Simulation summary

When Ge–Ge bond scission in the Ge model cluster Ge(GeH3)2F–GeH3 by F⁻(aq) (explicit solvation by 3 further H2O, 1 mol dm⁻³ etchant, by an associative mechanism) is calculated with ωB97M-V/SMD//B3LYP-D4 (remark: this method missed its lab check; the change with temperature is unreliable; ωB97M-V's barriers for Ge and SiGe are far above those from measured etch rates), the Gibbs energy barrier at 80 °C (largest rise from the reactants or any minimum reached first) is 142.4 kJ/mol and the log10 of the Eyring rate per bond in s⁻¹ (80 °C, 1 mol/L of etchant) is -8.2.
When an adlayer of AlCl on Mo(321) (1.11 nm² cell) is calculated with r2SCAN+rVV10//rev-vdW-DF2 (remark: not checked against measurements), the mean adsorption energy per adsorbate (negative if bound) (0.9 per nm²) is -4.20 eV, the mean adsorption energy per adsorbate (negative if bound) (1.8 per nm²) is -4.21 eV, the mean adsorption energy per adsorbate (negative if bound) (2.7 per nm²) is -4.21 eV, the mean adsorption energy per adsorbate (negative if bound) (3.6 per nm²) is -4.20 eV and the mean adsorption energy per adsorbate (negative if bound) (5.4 per nm²) is -3.85 eV.
When the removal of one surface atom as Ir(g) on S-adsorbed Ir(111) (θ = 15.7 S/nm², initially adsorbate-free surface) (surface area of 0.76 nm² per cell) is calculated with r2SCAN+rVV10 (remark: not checked against measurements; a rebuilt layer, which a real surface needn't reach; an upper bound), the removal energy (at the easiest site found, with any ligands taken from the surface) is 7.81 eV.
We ran rev-vdW-DF2 on r2SCAN+rVV10 geometries on one Se atom on free-standing monolayer h-BN with a divacancy (remark: barely checked against measurements) and found that its binding energy (at its deepest site, against the free atom, positive if bound) is 5.67 eV and its energy relative to an adatom on the pristine sheet (at its deepest site) is -5.00 eV.